First-principles data

| compound | symmetry | system | theory | remark | result |
|---|---|---|---|---|---|
| zinc blende GaAs | F-43m, no. 216 | oxygen interstitial defect (O_i), charge -2, atom: Ga with 1 O at 2.06 Å and 4 As at 2.45 to 2.70 Å, 2.1 Å from the defect | r2SCAN | - | Bader charge of Ga (ground state) 0.88 e; change in the Bader charge of Ga (from the perfect crystal) 0.21 e |
| alpha-GaN | - | nitrogen self-interstitial (N_i), defect charge of -1 | r2SCAN | - | Bader charge of Ga (one atom 2.8 Å from the defect's centre) 1.61 e; Bader charge of N (mean over 3 atoms 3.0 Å from the defect's centre) -1.61 e; Bader charge of Ga (one atom 3.2 Å from the defect's centre) 1.62 e; Bader charge of N (mean over 2 atoms 3.3 Å from the defect's centre) -1.60 e; Bader charge of N (one atom 3.7 Å from the defect's centre) -1.62 e |
| β-Ga2O3 | C2/m, no. 12 | gallium self-interstitial (Ga_i), charge +1, atom: Ga with 4 O at 1.79 to 1.93 Å, 2.7 Å from the defect | r2SCAN | - | Bader charge of Ga (ground state) 1.88 e; change in the Bader charge of Ga (from the perfect crystal) -0.03 e |
| clean surface of InGaZnO4 in the amorphous phase | - | surface Ga atom (bonded to 3 O, and to O of the adsorbate; 2.0 Å below the adsorbate-free surface's top heavy atom) beside reacted MoO2Cl2 (split into ClMoO2 (on Ga and O) and Cl (on Zn)), coverage 0.86 × 10¹⁴ cm⁻² | r²SCAN on r²SCAN+rVV10 geometries | one small patch, and a learned potential made the glass; other products may be lower | Bader charge of Ga (ground state) 1.88 e; Bader charge of Ga (with the core hole, counting its charge) 2.27 e |
| non-crystalline Al2O3 carrying 7.2 OH per nm² of surface | - | Ga atom (bonded to 3 C, and to O of the surface) of intact adsorbed GaEt3, coverage 0.90 × 10¹⁴ cm⁻² | r²SCAN on r²SCAN+rVV10 geometries | one small patch, and a learned potential made the glass; the surface is metastable, as it has a lower form | Bader charge of Ga (ground state) 1.32 e; Bader charge of Ga (with the core hole, counting its charge) 1.58 e; adsorbate's gain of Bader electrons with the core hole (which overstates the charge transfer) 0.13 |
| AlN(0001), with NH2 on three in four of the top Al atoms and NH3 on the rest | - | Ga atom (bonded to 3 C, and to N of the surface) of intact adsorbed GaMe3, coverage 1.00 per nm² | r²SCAN on r²SCAN+rVV10 geometries | the slab has an unscreened polarization field | Bader charge of Ga (ground state) 1.28 e; Bader charge of Ga (with the core hole, counting its charge) 1.53 e; adsorbate's gain of Bader electrons with the core hole (which overstates the charge transfer) 0.18 |
| an extra Ga atom in organosilicate glass (SiCOH) with two methyl groups to three Si | - | charge +1, mean over cells' lowest sites | r2SCAN | the glass is a bond-switching model | Bader charge of Ga 0.86 e; net spin moment 0 μB |
| CuAu-I ordered InGaAs2 | P-4m2 | S on As's site, In and Ga in alternate (001) planes (the real alloy is mostly random), charge +1 | r2SCAN | - | Bader charge of Ga (mean over 2 atoms 2.5 Å from the defect's centre) 0.76 e; Bader charge of In (mean over 2 atoms 2.7 Å from the defect's centre) 0.79 e; Bader charge of As (mean over 4 atoms 4.0 Å from the defect's centre) -0.69 e; Bader charge of As (mean over 4 atoms 4.1 Å from the defect's centre) -0.69 e; Bader charge of As (mean over 3 atoms 4.3 Å from the defect's centre) -0.69 e |
| bare Si(100), with buckled dimers (p(2×2)) | - | Ga atom (bonded to 3 C, and to Si of the surface) of intact adsorbed GaEt3, coverage 0.85 per nm² | r²SCAN on r²SCAN+rVV10 geometries | at best metastable, as a reacted form is lower | Bader charge of Ga (ground state) 1.08 e; Bader charge of Ga (with the core hole, counting its charge) 1.21 e; adsorbate's gain of Bader electrons with the core hole (which overstates the charge transfer) 0.46 |
| additional gallium atom in the amorphous Ti42C17N41 matrix | - | largest interstitial voids as initial sites, relaxed, arithmetic mean over sites | r2SCAN | a learned potential made the glass | Bader charge of Ga (at the easiest hop's saddle) 0.82 e; Bader volume of Ga (at the easiest hop's saddle) 14.5 Å³; magnetic moment of Ga (at the easiest hop's saddle) 0.0 μB; distance from Ga to its nearest atom (at the easiest hop's saddle) 1.97 Å |
| SiC | P63mc, no. 186 | gallium occupying the silicon site at a fault with the (4,1) stacking sequence on the (0001) plane, 4H, Zhdanov sequence towards the Si face, q = -1 | r²SCAN (VASP) | - | Bader charge of Ga (on the site nearest the fault plane) 1.3 e; shortest Ga-C distance (on the site nearest the fault plane) 1.993 Å; displacement of Ga off its site (on the site nearest the fault plane) 0.00 Å; Bader charge of Ga (far from the fault) 1.3 e; shortest Ga-C distance (far from the fault) 1.995 Å; displacement of Ga off its site (far from the fault) 0.00 Å |
| OH-terminated α-cristobalite SiO2(101) bearing 4.9 single Si–OH groups per square nanometer | - | Ga atom (in Cl3GaHHfO2; bonded to 2 O, and to 2 O of the surface) of the adsorbed product of the step Ga-O-H* + HfCl4 → Ga-O-HfCl3* + HCl (earlier: GaMe3 binds at O-H and loses Me as CH4, then H2O replaces the grafted group's Me with OH, releasing CH4 (twice)), coverage 0.61 × 10¹⁴ cm⁻² | r²SCAN on r²SCAN+rVV10 geometries | the product may have lower forms | Bader charge of Ga (ground state) 1.95 e; Bader charge of Ga (with the core hole, counting its charge) 2.37 e; adsorbate's gain of Bader electrons with the core hole (which overstates the charge transfer) 0.26 |
| an extra Ga atom in amorphous Si4O5N2 | - | charge +3, mean over cells' lowest sites | r2SCAN | a learned potential made the glass | Bader charge of Ga 1.71 e; net spin moment 0 μB |